Simulation summary

With PET-OMAD-S (machine-learned potential), we obtain for Sc4RuCu2Ga in R-3m a c44 of 37.82 GPa, a Poisson's ratio (Hill) of 0.322, a longitudinal wave velocity of the polycrystalline aggregate of 5.079 km s⁻¹, a transverse acoustic velocity v_T in polycrystalline form of 2.604 km s⁻¹ and a Θ_D (elastic) of 339.1 K.

With WC, we obtain for tetragonal GeTe₄Zn₂(1 0 1) surface in No. 121 (5.3 Å thin film) a computed min. direct gap of 1.368 eV.

With r2SCAN+SOC, we obtain for Sn on the Nb site in hexagonal Co₆NbTi in No. 187 (substitution level 1/6) a near-Fermi-level density of states (DOS, window half-width ≈ 0.4 eV) of 1.101 states/eV per atom.

Calculations on tetragonal CrPt(1 0 1) surface in No. 123 (10.8 Å thin film) with PBEsol+DMFT (remark: not the ground state) yield a largest persistent d-electron local moment in the paramagnet of 3.889 μ_B and a max. d-shell μ_inst of 4.055 μ_B.

Calculations on tetragonal LaPt₃Sb(1 0 0) surface in No. 107 (10.4 Å thin film) with PBEsol yield a γ_surf of 1.2 J m⁻².

With r²SCAN, we obtain for rhombohedral KLaSSe(112̄0) surface in No. 160 (6.5 Å thin film) an EA of 2.2 eV.

Calculations on hexagonal MgNi(101̄0) surface in No. 194 (12.9 Å thin film) with HSE06 yield a near-Fermi-level density of states (DOS, window half-width ≈ 0.2 eV) of 0.389 states/eV per atom.

Calculations on Nb on the Hf site (site 1 of 2) in monoclinic Hf₂S₈TaZr in No. 10 (substitution level 1/4) with r2SCAN+D3(BJ) yield a near-Fermi-level density of states (DOS, window half-width ≈ 0.4 eV) of 0.363 states/eV per atom.

With r²SCAN, we obtain for tetragonal BaIn₃Pt(1 0 0) surface in No. 129 (4.8 Å thin film) a γ_surf of 0.7 J m⁻².

Calculations on Al on the Si site in tetragonal Co₂GePt₂Si in No. 99 (substitution level 1/4) with r²SCAN yield a lattice parameter a of 3.594 angstrom, a c of 6.182 angstrom, an average of the 9 shortest interatomic distances from the doping site of 2.510 angstrom and a relative variation of the volume per atom of 1.029 %.

Calculations on Sc substituting for Y in a sheet of Y2CI2 (1 in 14) with HSE06 yield a valence band maximum below the vacuum level of 5.6 eV.

With vdW-DF2, we obtain for rhombohedral MoV₄(0001) surface in No. 166 (13.0 Å thin film) a near-Fermi-level density of states (DOS, window half-width ≈ 0.2 eV) of 1.516 states/eV per atom.